First-principles data

cleavage of fluorine from surface-bound TaF5, with TaF4 and F both staying adsorbed, on Al3Ta(110) terminated by aluminum
functional: r²SCAN+rVV10//rev-vdW-DF2
remark: this method puts whole depositions too far uphill
ΔE of reaction with adsorbates at infinite separation: -0.01 eV

hydroxylated monoclinic ZrO2(-111) facet bearing 4.5 bridging OH groups per square nanometer, reaction O-H* + HfCl4 → O-HfCl3* + HCl at a full inhibitor layer of butanethiol (bound by BuSH + OH* → C4H9S* + H2O; 3.0 per nm²), less one molecule per cell,, 1.33 nm² cell
functional: r²SCAN+rVV10
remark: not checked against measurements
reaction energy between isolated reactants and isolated products: -1.28 eV

the reaction 4 CoAl(s) + Co(acac)3(g) → 2 Al2O3(s) + 5 Co(s) + 39/4 C(s) + 21/4 CH4(g), acac: acetylacetonate
functional: optB88-vdW//rev-vdW-DF2
remark: this method missed its lab check, putting depositions too far uphill
electronic energy change of the reaction, ΔE: -20.06 eV
Gibbs reaction energy at 200 °C, all gases at 1 bar each: -22.29 eV
Gibbs reaction energy at 300 °C, all gases at 1 bar each: -22.66 eV
Gibbs reaction energy at 400 °C, all gases at 1 bar each: -23.01 eV

amorphous In-Ga-Zn-O (In:Ga:Zn = 3:1:2), O atom (bonded to 2 In and 2 Zn at 2.01 to 2.31 Å), defect-free, quenched sample 6
functional: HSE06 on r²SCAN geometries
remark: such values missed their lab check; a learned potential made the glass
nuclear quadrupole coupling constant C_Q of ¹⁷O: -2.52 MHz

interstitial O near the a-Al2O3/a-InGaZn4O7 interface, 7.0 Å into the amorphous InGaZn4O7 from interface 2, bonded to 1 In + 3 Zn at charge +2, bonded to 1 Ga + 2 In + 1 Zn at charge -2
functional: r²SCAN
remark: one site in one model; the glass itself may hold the carrier; the defect moves or rebonds away from this site; the same calculation in HSE06 missed its lab check
+1/0 trap level above the valence band edge of amorphous InGaZn4O7: 0.13 eV

C (space group Fd-3m), Se on C's site, neutral
functional: r²SCAN + T-matrix and Boltzmann transport
remark: this method missed its lab check
defect concentration at which κ_latt(300 K) is 10% below its defect-free value: 7.3e+17 cm^-3
defect concentration at which κ_latt(300 K) is 50% below its defect-free value: 1.1e+19 cm^-3

H-covered Si(001)-2×1, reaction H* + H* → H2(g) (recombinative desorption; both atoms leave one Si atom) with both atoms from the first of two neighbouring top atoms that aren't dimerised (SiH-H and SiH-H), 2.36 nm² cell
functional: HSE06-D3(BJ)//r²SCAN+rVV10
remark: r2SCAN+rVV10 missed its lab check on barriers
forward activation energy: 1.98 eV
activation energy of the reverse reaction starting from the adsorbed products: 0.14 eV

Li3Zn2Sn4 (space group P63/mmc), r2SCAN structure
functional: LAK + Boltzmann transport with a constant relaxation time
remark: the same calculation in r2SCAN missed its lab check on Hall coefficients for a constant mean free path
ordinary Hall effect (OHE) coefficient in a weak a-axis magnetic field at 295 K (negative for electrons): 16.0 ×10⁻¹⁰ m³/C
initial slope dρ_H/dB of the ordinary Hall resistivity at 295 K for B ∥ c (negative if electron-like): 13.9 ×10⁻¹⁰ m³/C
ordinary R_H at 295 K (low-field limit, directional average, negative if electron-like): 15.3 ×10⁻¹⁰ m³/C

the gas-phase ion-pair formation e⁻ + GeMeBr → GeBr⁺ + CH3⁻ + e⁻
functional: PBE0-D3(BJ)//ωB97X-D3(BJ)
remark: not checked against measurements
minimum energy thermochemically required for the reaction at 0 K: 10.04 eV

an isolated pair of neutral B and Xe atoms, lowest electronic state found, positive if the Xe end is positive
functional: scalar-relativistic r²SCAN
dipole moment at a separation of 1.6 Å: 2.75 D
dipole moment at a separation of 1.8 Å: 5.10 D
dipole moment at a separation of 2 Å: 4.32 D
dipole moment at a separation of 2.2 Å: 3.51 D
dipole moment at a separation of 2.4 Å: 2.77 D
dipole moment at a separation of 2.6 Å: 2.13 D

native copper oxide modeled as Cu2O(100) with 5.6 bridging OH nm⁻², Mo(CO)6 adsorbed, 1.43 nm² cell
functional: r²SCAN+rVV10
d(O_ads–H_surf), shortest: 2.04 Å
Bader charge of the adsorbate: -0.04 e

monoclinic Ga2O3, vacancy-fluorine pair (v_Ga–F_O), charge -2, on the Ga site with 4 O at 1.84 to 1.87 Å, the Ga site with 4 O at 1.84 to 1.87 Å, the Ga site with 4 O at 1.84 to 1.87 Å and the O site with 3 Ga at 1.84 to 1.94 Å
functional: r²SCAN
Q_Ga (Bader, single atom at r = 0.9 Å from the defect centre): 2.00 e
3-atom average of the O net atomic charge (Bader) at 1.6 Å from the defect center: -1.32 e
Q_Ga (Bader, single atom at r = 2.5 Å from the defect centre): 1.96 e
Q_O (Bader, single atom at r = 2.5 Å from the defect centre): -1.29 e
2-atom average of the O net atomic charge (Bader) at 2.6 Å from the defect center: -1.30 e
Q_O (Bader, single atom at r = 2.7 Å from the defect centre): -1.32 e